PBEsol gives MnPt3 (P4/mmm) (+2.4% biaxial strain in the (001) plane, other dimensions held) an electronic DOS in a window of about ±0.4 eV centered on the Fermi energy of 0.949 states/eV per atom, a largest on-site spin moment of 3.421 Bohr magnetons and a half-trace of the in-plane stress tensor (compression negative) of 11.29 GPa. Measurements on unstrained MnPt3 (Cu3Au type, Pm-3m) find an ordered moment of 3.6 μB (for Mn, 77 K, atomically ordered).